Computed values

B1 Ga1 P2 [#156]
functional: HSE06@PBE
calculated minimum direct energy gap: 1.851 eV

3R-ZrCl<sub>2</sub>, sheet, number of layers: 2
functional: DFT (LDA)
VBM depth below vacuum: 4.18 eV

Ge2 N4 Sn1 [#11], gallium at the germanium position (site 1 of 2), site fraction 1/12
functional: DFT-PBEsol
a: 8.298 Å
b: 3.188 Å
lattice parameter c: 8.331 Å
⟨d<sub>NN</sub>⟩ (dopant site, 4-fold coordination): 1.911 Å
change in average atomic volume: 0.451 %

Cu4ICl3 [P-43m]
functional: WC
harmonic mean of the directional hole effective masses: 0.577 mₑ

2H-WTe<sub>2</sub>, sheet, 1-layer
functional: LDA (VWN)
electron effective mass m*: 0.32 mₑ

Ag1 P2 [#14], (001) slab, film 10.7 angstroms in thickness
functional: SevenNet-l3i5 (machine-learned potential)
surface energy γ: 0.65 J/m²

Ag2CuSn [Pm], (010) surface, 20.6 Å film
functional: optB88-vdW
calculated energy band gap: 0.00 eV

Cd1 Sn1 Te3 [#160], (11-20) slab, film 4.4 angstroms in thickness
functional: DFT-PBE
calculated minimum direct energy gap: 1.185 eV

SrCuO2 [Cmcm], (001) surface, 8.0 Å film
functional: DFT-PBEsol
EA: 3.45 eV

Br2 Cl3 K5 [#166], (11-20) slab, film 4.5 angstroms in thickness
functional: DFT-PBEsol
VBM depth below vacuum: 5.88 eV

Hf1 O4 Zr1 [#4]
functional: DFT-PBE
a: 5.171 Å
b: 5.224 Å
lattice parameter c: 5.352 Å
crystal density: 7.777 g/cm^3
average distance from each atom to its closest neighbor: 2.092 Å
lattice angle β of the conventional cell: 99.71 °

NbIrSi [Pnma], (001) surface, 3.6 Å film
functional: DFT-r2SCAN
average distance from each atom to its closest neighbor: 2.430 Å
film thickness (nucleus to nucleus): 2.239 Å
shortest nearest-neighbor distance: 2.319 Å

Au1 Cu2 Sc3 Si3 [#38]
functional: DFT-PBEsol
mean bond length at the Au site for 12-fold coordination: 2.828 Å

cubic Cs<sub>2</sub>SnBr<sub>6</sub>, (111) slab, film 12.5 angstroms in thickness
functional: DFT-PBEsol
EA: 4.73 eV

CoCuSn2 [P-3m1], neutral Co vacancy, 36-atom cell
functional: DFT-r2SCAN
density of electronic states g(E) within roughly 0.4 eV on either side of the Fermi level: 0.580 states/eV per atom

CaRuN2 [R3m]
functional: DFT-PBE
a: 3.367 Å
lattice parameter c: 17.85 Å

W3MoSe5Te3 [P3m1], neutral Te vacancy (site 1 of 3), 36-atom cell, from the pure elements
functional: PET-OMAD-S (machine-learned potential)
remark: doubtful: it includes the strain energy of another functional's geometry
defect formation energy: 2.27 eV

D022 VAl3 [I4/mmm], (100) surface, 5.7 Å film
functional: DFT-r2SCAN
density of electronic states g(E) within roughly 0.2 eV on either side of the Fermi level: 0.545 states/eV per atom
spin polarization ratio near the Fermi energy: -31.60 %
largest on-site spin moment: 1.760 Bohr magnetons

O9 Pb3 Sn1 Ti2 [#35], neutral missing oxygen atom (next to 2 Ti), supercell size: 30 atoms, reference: pure elements
functional: SevenNet-l3i5 (machine-learned potential)
defect formation energy: 4.70 eV

Ba1 Bi1 Br1 O2 [#107], (100) slab, film 8.1 angstroms in thickness
functional: PBE+D3(BJ)
calculated energy band gap: 1.89 eV

Nb [#139], neutral vacancy, 32-atom supercell at +1.5% (001) epitaxial strain
functional: r²SCAN+D3(BJ)
remark: doubtful
density of electronic states g(E) within roughly 0.4 eV on either side of the Fermi level: 1.176 states/eV per atom

BeSnAs2 [R3m], (11-20) surface, 3.9 Å film
functional: DFT (LDA)
VBM depth below vacuum: 5.35 eV

As1 Sb2 Sn3 [#71]
functional: DFT-PBE
ΔH<sub>f</sub>: 0.00 eV per atom

PtGa [P213], Cd substituting for Ga, 1 in 16
functional: DFT-PBE
remark: doubtful
density of electronic states g(E) within roughly 0.4 eV on either side of the Fermi level: 0.280 states/eV per atom